According to HSE06, Ca2YTaO6 [P2_1/c, no. 14] has a computed band-gap energy of 5.70 eV.
According to r2SCAN, AlPaVO6 [P312, no. 149] has a cell volume per atom of 11.2 Å³/atom.